ordered W0.5Mo0.5S1.5Se0.5 (P3m1, no. 156), under an applied pressure of 2 GPa
functional: DFT (LDA)
volume: 17.0 A^3/atom

ordered Sn0.25Si0.25Ge0.5 (P3m1, no. 156), under an applied pressure of 3 GPa
functional: PBEsol+SOC
volume: 23.9 A^3/atom

ordered Hf0.25Zr0.75O2 (P2/m, no. 10)
functional: DFT-r2SCAN
volume: 12.8 A^3/atom

ordered Sr0.5Ca0.5SnO3 (Pmc21, no. 26)
functional: DFT-PBEsol
volume: 12.8 A^3/atom

Ba2Bi2O2S3 (C2/m, no. 12), under biaxial strain of -0.75% in the (100) plane
functional: DFT-PBEsol
volume: 23.8 A^3/atom

ordered Ba0.5Ca0.5Si2 (C2221, no. 20)
functional: DFT-PBEsol
volume: 22.8 A^3/atom

Hg3Sb2BrCl (P1, no. 1)
functional: HSE06+D3(BJ)
volume: 31.7 A^3/atom

ordered In0.75Al0.25As0.5Sb0.5 (P3m1, no. 156), +1% axial strain in the [0001] direction
functional: PET-OMAD-S (machine-learned potential)
volume: 30.0 A^3/atom

InGa2Al3Sb6 (P3m1, no. 156), under biaxial strain of -2% in the (11-20) plane
functional: r2SCAN+SOC
volume: 29.3 A^3/atom

InAlP2 (I-42d)
functional: DFT-r2SCAN
volume: 22.9 A^3/atom

BaPb2F6 (Immm, no. 71)
functional: AM05
volume: 17.7 A^3/atom

LiCdAlS3 (Cm, no. 8)
functional: r2SCAN+SOC
volume: 21.4 A^3/atom

Y2Ag2Sn (P2/m, no. 10)
functional: GAM
remark: doubtful: it relaxed to a cell whose proportions differ from the given one's by over 8%
volume: 24.6 A^3/atom

Mo2Si3C5 (R3m, no. 160)
functional: vdW-DF3-opt1
volume: 11.4 A^3/atom

Ti2In (Cmcm, no. 63), under biaxial strain of -2.25% in the (001) plane
functional: r2SCAN+SOC
volume: 17.8 A^3/atom

ordered InP0.5Sb0.5 (R3m, no. 160), under an applied pressure of 1.5 GPa
functional: DFT-r2SCAN
volume: 29.5 A^3/atom